DFT results

Crystal	Space group	Case	Theory	Result
Mo2Zr2C3	#2	-	DFT-HSE06	D(E) averaged from about 0.4 eV below to about 0.4 eV above EF 0.362 states/eV per atom
Co2Fe3Si3	#65	-	DFT-PBEsol	calculated E_gap 0.00 eV
YbAgBi	P63mc	-	DFT-PBEsol	enthalpy of formation -0.53 eV/atom
CuNiYMg	#216	(110)-oriented surface, slab thickness = 9.2 Å	r2SCAN+rVV10	specific surface energy 1.24 J m-2